Relaxed structures from a DFT study of the gas-phase reaction MoO2(acac)2 + C6H5OH → MoO2(OC6H5)(acac) + Hacac; second reactant: a molecular model of a phenolic hydroxyl, surface modeled: an oxidised carbon mask, or a resist, Hacac: acetylacetone (enol), acac: acetylacetonate

They can include metastable forms and fragments. Learned potentials proposed many of the starting structures.

A free molecule (11 C, 12 H, 1 Mo and 5 O atoms, singlet), relaxed in ωB97X-D3(BJ):
29
pbc="F F F"
Mo -0.21 1.808 -1.263
C 1.448 -0.802 -4.381
H 2.313 -0.135 -4.514
H 1.769 -1.849 -4.462
H 0.73 -0.569 -5.182
C 0.809 -0.504 -3.054
O 0.39 0.691 -2.909
C 0.673 -1.5 -2.073
H 1.066 -2.497 -2.265
C -0.055 -1.262 -0.908
C -0.323 -2.339 0.102
H 0.158 -3.29 -0.161
H 0.033 -1.992 1.085
H -1.411 -2.483 0.186
O -0.567 -0.12 -0.619
O -1.112 2.808 -2.247
O 1.324 2.443 -1.046
O -1.065 2.163 0.399
C -0.81 1.571 1.6
C -1.891 1.144 2.38
H -2.904 1.303 2.004
C -1.656 0.529 3.608
H -2.503 0.197 4.216
C -0.349 0.333 4.066
H -0.17 -0.15 5.03
C 0.724 0.766 3.284
H 1.75 0.624 3.636
C 0.502 1.383 2.052
H 1.337 1.728 1.437
